First-principles data

Crystal & Space group & Case & Theory & Remark & Result \\
\hline
iridium monosilicide (IrSi) & #62 & Pt in solid solution, rich limits set by the pure elements or spontaneous vacancies, ignoring other compounds & r2SCAN & this method missed its lab check; this route is in doubt & equilibrium activation energy for diffusion by the Ir vacancy mechanism, relative to its most stable site (Ir-rich limit) 4.88 eV; Q (V_Si mechanism, equilibrium, Ir-rich, from the most stable site) 4.14 eV; Q (V_Ir mechanism, equilibrium, Si-rich, from the most stable site) 3.42 eV; equilibrium activation energy for diffusion by the Si vacancy mechanism, relative to its most stable site (Si-rich limit) 8.53 eV \\
IrO2 & P42/mnm & dissolved V, rich limits set by the pure elements or spontaneous vacancies, ignoring other compounds & RPBE on r2SCAN geometries & the same calculation in r2SCAN missed its lab check & equilibrium activation energy for diffusion by the Ir vacancy mechanism, relative to its most stable site (Ir-rich limit) 5.69 eV; Q (V_Ir mechanism, equilibrium, O-rich, from the most stable site) 3.86 eV \\